Simulation summary

Q: What does RPBE give for V at the Σ3 (111)[1-10] symmetric tilt grain boundary in bcc Mo (one solute atom per 0.69 nm²) (remark: only its sign in r2SCAN was checked against measurements)?
A: The change in Griffith work of interfacial separation per solute atom (Rice-Wang, negative if embrittling), solute kept at the site where cleavage finds it is 0.17 eV.

Q: What does DFT-r2SCAN give for a C interstitial next to an interstitial F atom (C(i)–F(i)) in 4H-carborundum (charge-state-specific ground-state geometry) (remark: not checked against measurements)?
A: The relaxation volume ΔV_rel of the -2 charge state, Fermi energy at the valence band edge is 18.3 Å^3, the V_rel (q = -2, EF = CBM) is 17.6 Å^3, the formation energy shift per percent of tensile biaxial (001) strain, q = -2, at EF = EV is -497 meV/%, the strain derivative of the defect formation energy for uniaxial stress along [100] (tensile strain positive), charge state -2, EF at the VBM, minimum over defect orientations is -270 meV/% and the max ∂E_form/∂ε for [100] uniaxial stress, tension positive, maximum taken over orientations, charge state q = -2, εF = VBM is -163 meV/%.

Task: estimate the harmonic transition-state theory on optB88-vdW//rev-vdW-DF2 result for the reaction CH3* → CH2* + H* on Si-terminated PtSi(011) (axes b < a < c) precovered with 15.8 Si per nm² (1.58 nm² cell) (remark: the same calculation in rev-vdW-DF2 missed its lab check on clean surfaces' barriers; the surface itself rearranges; the layer rearranges into a lower form than its reference; the barrier may be too high, as the path starts above the reactants' lowest state; the search may have missed a lower arrangement of the layer).
Answer: log10 k_fwd (s⁻¹) at 200 °C -10.9, log10 k_fwd (s⁻¹) at 300 °C -6.8 and log10 k_fwd (s⁻¹) at 400 °C -3.9

Q: What does RPBE give for an isolated Si adatom on Ir(100) (remark: the same calculation in r2SCAN+rVV10 missed its lab check on barriers)?
A: The hopping barrier along the easiest diffusion direction is 1.177 eV and the Ea (exchange mechanism, adatom with surface atom) is 1.064 eV.

Q: What does DFT-r2SCAN give for threefold-coordinated Si with back bonds to one Ge, one O and one Si near the interface of HfO2/SiO2 on Si-strained Si0.75Ge0.25(001) (0.6 Å into the Si0.75Ge0.25 from interface 1, the upper (001) face of Si0.75Ge0.25 against SiO2, total charge 0, reaction: Si-F → bare Si + F in a nearby bond) (remark: one path at one site in one model; the bonds that change differ from those named; a higher saddle may be missing; more than one step, with one saddle converged; a lower spin state wasn't relaxed; not checked against measurements)?
A: The forward energy barrier is 2.88 eV and the ETS − EFS is 0.60 eV.

Q: What does DFT-HSE06 give for Si replacing Ga next to a P monovacancy (Si(Ga)–V(P)) in 3C-gallium monophosphide (charge +1, spin 1/2, about Cs symmetry, nucleus: Ga with 4 P at 2.36 to 2.37 Å, 7.66 Å from the atom with the most spin, mean of 2 alike) (remark: this charge is never the stable one)?
A: The site spin magnetisation (Voronoi-cell integration) is 0.010 electrons, the s-orbital spin population in the atom's PAW sphere is 0.002 electrons, the integrated p spin density inside the atomic PAW sphere is 0.006 electrons and the d-projected spin magnetization within the atom's PAW sphere is 0.001 electrons.

Q: What does r2SCAN+rVV10 give for the reaction O-Ti(OtBu)3* + H2O → O-Ti(OH)(OtBu)2* + tBuOH (co-reactant's ligand exchange; following O-H* + Ti(OtBu)4 → O-Ti(OtBu)3* + tBuOH; the grafted Ti is bonded to one O of the surface) on α-cristobalite SiO2(101) with 4.9 single silanols per nm² (1.63 nm² cell) (remark: not checked against measurements)?
A: The E_ads before reaction (negative = bound) is -0.77 eV, the reaction energy from separated reactants to separated products is 0.25 eV, the overall reaction energy at the most favourable site found (isolated reactants → isolated products) is 0.19 eV, the E(adsorbed products before desorption) − E(separated reactants) is -0.44 eV and the ΔE for desorption of the volatile product is 0.68 eV.

Task: estimate the CCSD(T)//ωB97X-D3(BJ) result for the gas-phase ion-pair formation e⁻ + Y(EtCp) → Y⁺ + EtCp⁻ + e⁻ (remark: not checked against measurements; a ground state's spin is unsure).
Answer: thermochemical threshold at 0 K 8.62 eV

Q: What does DFT-r2SCAN give for Si replacing In next to Si replacing In (Si(In)–Si(In)) in bixbyite diindium trioxide (Ia-3) (charge +2, C1 symmetry, local vibrational mode: the 4th highest of 8 found about its light atoms) (remark: further local modes may be missing)?
A: The angle between the vibrational displacement and a ⟨110⟩ axis for the defect Si whose nearest O is closer is 26 °.

Task: estimate the DFT-HSE06 result for substitutional B next to substitutional Pt (B(Si)–Pt(Si)) in diamond cubic elemental silicon (Fd-3m) (charge-state-specific ground-state geometry).
Answer: CTL (0/-1) referenced to the valence band edge, cell volume changed hydrostatically by -1.5% 0.707 eV, CTL (0/-1) referenced to the valence band edge, cell volume changed hydrostatically by +1.5% 0.734 eV, (0/-1) transition level above the valence band maximum under -2% biaxial (001) in-plane strain, for the lowest-energy orientation 0.414 eV, (0/-1) transition level above the valence band maximum under +2% biaxial (001) in-plane strain, for the lowest-energy orientation 0.515 eV, (0/-1) charge transition level above the VBM at -1% strain under uniaxial stress along [110], most favorable defect orientation 0.609 eV and (0/-1) charge transition level above the VBM at +1% strain under uniaxial stress along [110], most favorable defect orientation 0.644 eV

Task: estimate the LAK on r2SCAN geometries result for an In atom (bonded to 6 O at 2.10 to 2.32 Å) in amorphous In-Ga-Zn oxide (In:Ga:Zn = 1:4:1) (defect-free, quenched sample 4) (remark: such values missed their lab check, which had only other elements; a learned potential made the glass).
Answer: C_Q (e²qQ/h) of ¹¹⁵In 163 MHz

Task: estimate the r2SCAN on r2SCAN+rVV10 geometries result for a freestanding Hf0.5Zr0.5O2 membrane with (001) faces and 6 cation layers, derived from the monoclinic P21/c polymorph (Hf and Zr in alternate planes, 2×1 cell, bare, doped with 1 N for O and 1 F for O per 53 Å² cell, dopants in the outermost cation layer at the face with the lower vacuum level before doping) (remark: the same calculation in r2SCAN+rVV10 missed its lab check).
Answer: segregation energy E_seg relative to the slab center (negative = favorable) -0.874 eV per N

Q: What does LAK on r2SCAN geometries give for a Ga atom (bonded to 6 O; 2.41 Å from the defect) at two interstitial H from a split H2 (charge 0; as one H on metal and a hydroxyl; the metals nearest to either H are In at 1.9 Å, In at 2.4 Å, Ga at 2.4 Å, In at 2.5 Å and In at 2.9 Å) in amorphous In-Ga-O with In:Ga = 3:1 (remark: such values missed their lab check; a learned potential made the glass; the sign means little, as η is near 1)?
A: The ⁷¹Ga C_Q is 12.2 MHz.

Task: estimate the DFT-HSE06 result for F on O's site in amorphous Ga-Zn oxide (Ga:Zn = 2:1) (at an O site originally bonded to Ga at 1.81 Å, Ga at 1.88 Å, Zn at 1.99 Å) (remark: a learned potential made the glass; not checked against measurements; one site in one model; one of its charges may have a lower form; includes a lasting rearrangement of the glass).
Answer: transition level (+/−) below Ec -0.11 eV

Q: What does DFT-PBEsol give for polar orthorhombic (Pca21) HfO2 with Sr on 3.12% of the cation sites, compensating vacancies on 1.56% of the O sites and uncompensated vacancies on 1.56% of the O sites (stress-free, one quasi-random Hf31SrO62 cell, uniform polarization reversal with the polar and spacer layers swapping roles) (remark: not checked against measurements)?
A: The total energy change on polarization reversal with the dopant configuration frozen is 24.4 meV per formula unit and the ferroelectric polarization Ps along c, half of the total reversal 2P_s is 51.1 μC cm⁻².

Task: estimate the DFT-HSE06 result for model 4 of an O vacancy near the interface of SiO2 on polar 4H-SiC faces (5.1 Å into the amorphous SiO2 from interface 1, the Si face, (0001), of 4H-SiC against SiO2, total charge 0, reaction: Si-Si + a free H atom → Si• + H-Si, or a bridge of H) (remark: one path at one site in one model; not checked against measurements).
Answer: forward energy barrier 0.05 eV, ETS − EFS 2.39 eV and reaction energy ΔEr (EFS − EIS) -2.34 eV

Q: What does DFT-PBEsol give for aluminum substituted on an Si site at the coincidence interface of tetragonal WSi2(110) with Si-terminated 3C-polytype SiC(111) (A = 0.71 nm² per solute, coincidence lattice of 4:9 surface meshes, azimuthal rotation 0.2°, SiC strained by -1.7% and -2.5%) (remark: not checked against measurements; an idealized interface, with no sites tried inside the SiC)?
A: The E_seg,min (from a substitutional site in bulk WSi2, negative if bound) is 0.09 eV.

Q: What does DFT-HSE06 give for an O vacancy near the interface of amorphous ZrO2 on amorphous SiO2 (1.2 Å into the amorphous ZrO2 from interface 1) (remark: one site in one model; shallow levels aren't counted; the defect moves or rebonds away from this site; a lower structure may be missing)?
A: The stable charge state at the a-ZrO2 VBM is 2 e and the most stable charge state when EF lies at the CBM of a-ZrO2 is 0.00 e.

Q: What does DFT (LDA) give for Ru at the fcc Cu Σ13(320)[001] STGB (solute in place of Cu, solute density per area 4.34 nm⁻²) (remark: the functionals differ on the solute's moment)?
A: The magnetic moment of the Ru solute is 0.00 μB.

Q: What does TASK on r2SCAN geometries give for InN (P63mc) with Se on 2.78% of the N sites (8.9×10²⁰ cm⁻³) (periodic array of neutral dopants, at the undoped r2SCAN lattice, no spin-orbit coupling) (remark: the same calculation in HSE06 missed its lab check)?
A: The EF − EV is 2.108 eV, the blue shift of the absorption edge is 1.686 eV, the optical effective mass of electrons m*_opt is 0.391 mₑ and the unscreened Drude plasma energy is 1.77 eV.

Task: estimate the r2SCAN+rVV10 on rev-vdW-DF2 geometries result for an ordered monolayer of the thiol C11H24OS (R-SH → RS* + H*, R = 11-hydroxyundecyl, H* on a surface anion) on clean AlN(10-10) surface (molecules packed at 4.32 per nm², 2 to a cell) (remark: not checked against measurements).
Answer: per-molecule reaction energy ΔEr (from the uncoated surface and gaseous reactant, ΔEr < 0 favorable) -4.10 eV

Q: What does DFT-r2SCAN give for substitutional Hg (Hg(Ge)) in diamond-cubic germanium (charge-state-specific ground-state geometry) (remark: the spin is unsure)?
A: The defect relaxation volume for q = 0 is 10.3 Å^3, the strain derivative of the formation energy in charge state 0 under tensile biaxial strain in the (001) plane is -60 meV/%, the minimum ∂E_form/∂ε over orientations, uniaxial tension along [110] with lateral relaxation, charge state 0 is -56 meV/% and the maximum ∂E_form/∂ε over orientations, uniaxial tension along [110] with lateral relaxation, charge state 0 is -3 meV/%.

Task: estimate the collision-limit rate theory on PBE0-D3(BJ)//ωB97X-D3(BJ) result for the gas-phase protolysis Ir(Me-amd)(CO)2 + HI → IrI(CO)2 + HMe-amd (HMe-amd: N,N'-dimethylacetamidine, Me-amd: N,N'-dimethylacetamidinate) (remark: the same calculation in ωB97M-V missed its lab check on rates; no saddle was found, and the real rate may be far lower; the pair may be trapped as a complex; a second search found a slower path, over a saddle).
Answer: upper limit to log₁₀ k at 100 °C (high-pressure limit, k in cm³ molecule⁻¹ s⁻¹) -13.0, upper limit to log₁₀ k at 200 °C (high-pressure limit, k in cm³ molecule⁻¹ s⁻¹) -11.6, upper limit to log₁₀ k at 300 °C (high-pressure limit, k in cm³ molecule⁻¹ s⁻¹) -10.7 and upper limit to log₁₀ k at 400 °C (high-pressure limit, k in cm³ molecule⁻¹ s⁻¹) -10.1

Task: estimate the LAK on r2SCAN geometries result for heavily Te-doped Si3Ge (P-4m2) with 0.521% substitution on the Si sublattice (1.9×10²⁰ cm⁻³) (ordered alloy host, neutral dopants in a periodic supercell, site with 2 Si and 2 Ge neighbors, lattice fixed at undoped r2SCAN values, C2v site, without spin-orbit coupling) (remark: not checked against measurements; another form is close in energy, and other methods may prefer it; one dopant per cell can't show mixed charge states).
Answer: number of conduction-band electrons per donor 1

Q: What does r2SCAN-D4/SMD//B3LYP-D4 with no outer waters give for the aqueous complexation reaction Pd(NO3)(H2O)3⁺ + NO3⁻ = Pd(NO3)2(H2O)2⁰ + H2O (ligand, in any protonation state: nitrate) (remark: the same calculation in ωB97M-V/SMD missed its lab check; the method's mean absolute error on like measurements is 10.1 log units)?
A: The log10 K_assoc at T = 25 °C is 4.3.

Task: estimate the harmonic transition-state theory on rev-vdW-DF2 result for RhF6* → RhF5* + F* on Rh(111) precovered with 23.8 B/nm² (surface cell area 1.01 nm²) (remark: this method missed its lab check on clean surfaces' barriers; the surface itself rearranges; the layer rearranges into a lower form than its reference; an adsorbed state may be short-lived; the layer has a lower arrangement that the search missed; counts from the reactant's rearranged layer; may be too fast, as any rise to the separated fragments isn't counted).
Answer: log10 k_fwd (s⁻¹) at 200 °C 11.8, log10 k_fwd (s⁻¹) at 300 °C 11.9 and log10 k_fwd (s⁻¹) at 400 °C 12.0

Q: What does DFT-HSE06 give for S on Sb's site in Al4Sb3As (P-43m) (an ordered alloy, with the pure elements as reservoirs) (remark: not checked against measurements)?
A: The defect formation enthalpy with the Fermi energy at midgap is -0.70 eV, the lowest-formation-energy charge state at midgap is 1 e and the defect formation energy at the valence band maximum (q = +1) is -1.41 eV.

Q: What does ωB97M-V//r2SCAN+rVV10 give for MeOH adsorbed on β-Si3N4(0001) with 6.0 Cl and 6.0 NH per nm² (0.67 intact molecules per nm²) (remark: not checked against measurements)?
A: The adsorption energy E_ads (negative = exothermic) is -0.26 eV.

Q: What does DFT-r2SCAN give for Al on Ti's site next to a vacancy of O in rutile TiO2 (P42/mnm) (charge +1) (remark: such values missed their lab check, which had only other elements)?
A: The Ti 2p ΔBE (initial state, defective minus perfect crystal, 2-atom average at 3.0 Å from the defect center) is 0.14 eV and the Ti 2p ΔBE (initial state, defective minus perfect crystal, 2-atom average at 3.1 Å from the defect center) is -0.38 eV.

Q: What does PBEsol on rescaled r2SCAN geometries give for an added fluorine atom in amorphous Ir45Ta55 (gas-phase F2 in equilibrium with the half-filled most stable site, ideal-gas approximation, mean over simulation cells) (remark: not checked against measurements; a site's energy may be too low, if the glass itself settled; a most stable site has a host atom moved to another place, and a lower one may have been missed; the search's rougher settings may have chosen the wrong site or path; a learned potential made the glass)?
A: The decadic logarithm of the 25 °C gas pressure in bars is -80.5, the decadic logarithm of the 100 °C gas pressure in bars is -62.5 and the decadic logarithm of the 400 °C gas pressure in bars is -30.8.

Q: What does DFT-r2SCAN give for Se-doped GaP (F-43m, 7.7×10²⁰ cm⁻³, 3.12% of P sites substituted) (periodic dopants in the neutral charge state, lattice vectors of the r2SCAN-relaxed undoped host, spin-orbit effects omitted) (remark: the same calculation in HSE06 missed its lab check; the sampled k-points may miss some valleys)?
A: The m*_opt (undoped host + jellium, same electron concentration) is 0.419 mₑ and the bare plasma frequency ωp of the dopant-free host with equally many electrons in jellium is 1.59 eV.

Task: estimate the B3LYP-D4/C-PCM result for the third transition state in the aqueous cleavage of the Ge-Ge bond of GeH3-GeH3 (a cluster model of germanium) by F⁻ with NH4⁺ (3 further explicit waters, etchant at 1 mol/L, its parts already together, direct path with no adduct; at this point: H transfer).
Answer: Ge-Ge bond distance (bond to the leaving group) 4.379 Å and imaginary frequency magnitude 1330 1/cm